DFT results

Q: What does r²SCAN+rVV10 give for a parallel bilayer of WSi2N4 with its upper layer shifted 5/12 of the cell's long diagonal from AbBcBbA AbBcBbA stacking (under a vertical pressure of 1 GPa, sites lettered from the bottom, anions in capitals, AbBcBbA BcCaCcB is at 1/3) (remark: not checked against measurements)?
A: The energy (enthalpy) relative to AbBcBbA BcCaCcB stacking is 9.00 meV per unit cell, the van der Waals gap (distance between facing atomic planes) is 2.950 Å and the electrostatic potential step Δφ across the slab (vacuum above minus below) is 110.2 mV.